Within vdW-DF-cx, CaBiS2I (space group C2/m) is found to have a volume of 28.2 A^3/atom.